cubic SrTiO3 (Pm-3m), +4.5% biaxial strain in the (001) plane | DFT-PBEsol | density: 4.829 g/cm³ | mean distance to the nearest neighbour: 2.133 Å | shortest distance from Sr to its first shell of neighbours: 2.787 Å | longest distance from Sr to its first shell of neighbours: 2.879 Å | strain normal to the (001) plane: -2.286 % [observed: unstrained SrTiO3 (Pm-3m): density 5.12 g/cm³ (293 K)]
HgCdTe2 (R3m) | DFT-PBE | density: 6.500 g/cm³ | mean distance to the nearest neighbour: 2.864 Å | lattice constant a: 4.685 Å | lattice constant c: 22.91 Å | mean distance from the Hg site to its 4 nearest neighbours: 2.874 Å